Computed values

When Co4HY12 (space group P1) is calculated with r2SCAN, the cell volume per atom is 25 Å3/atom.
When the (01-12) surface of AlCrO3 (space group R32) is calculated with r2SCAN, the surface formation energy is 1.8 J m⁻².
We ran LDA on NiSi2 (space group Fm-3m) and found that its calculated band gap is 0.0 eV.
We ran r2SCAN+rVV10 on F12InRb3Zn4 (space group Im-3m) and found that its formation energy per atom is -2.7 eV/atom.
When Ba2Cd3Mo3O18Sr4 (space group P-3) is calculated with r2SCAN+rVV10, the formation energy per atom is -2.6 eV/atom.
We ran HSE06+D3 on AsSbSe3 (space group Pnma) and found that its calculated smallest direct band-gap energy Eg,dir is 0.91 eV, its calculated band gap including spin-orbit coupling is 0.82 eV, its ρ_calc is 5.97 g/cm^3 and its formation energy ΔEcp relative to the most competing phases is 10 meV/atom.
We ran r2SCAN+rVV10 on In2P4S12Zn (space group P2/c) and found that its formation energy per atom is -0.5 eV/atom.
When SrGa2Te4 (space group I422) is calculated with r2SCAN+rVV10, the bulk elastic modulus is 29 GPa.